Calculated properties

| formula | space group | functional | B_0 [GPa] |
|---|---|---|---|
| F6LiRbZn | P312, trigonal | PET-MAD-S 1.6 (machine-learned potential) | 27 |
| AgPt2Y2 | Immm, orthorhombic | PET-OMat-S (machine-learned potential) | 103 |
| PtV2Zn5 | C222, orthorhombic | PET-OMat-S (machine-learned potential) | 118 |
| AlAs2Ga2N | Imm2, orthorhombic | DFT (PBEsol) | 93 |
| C2Hf3P | P-3m1, trigonal | DFT (PBEsol) | 208 |
| AcAg2LaSe4 | P2/m, monoclinic | DFT (PBEsol) | 59 |
| CdO6SeTi | P312, trigonal | DFT (PBEsol) | 130 |
| MgTaPt6 | Cmmm | EAM (force field) | 191 |
| MgHfPtZn | F-43m | MACE-MPA-0 (machine-learned potential) | 124 |
| Be5Cu | F-43m, cubic | HSE06 hybrid DFT | 130 |
| AlMoPtW | F-43m, cubic | DFT (PBEsol) | 246 |
| CoTa3W2 | P4/mmm, tetragonal | EAM (force field) | 199 |
| InTaZr2 | P4/mmm, tetragonal | PET-OMat-S (machine-learned potential) | 105 |
| HfTi2Pt4Sb4 | I-42m | DFT (PBEsol) | 132 |
| HfZr2PtS8 | C2/m | r2SCAN meta-GGA | 45 |
| AlAuInSc | Pmmm, orthorhombic | DFT (PBEsol) | 100 |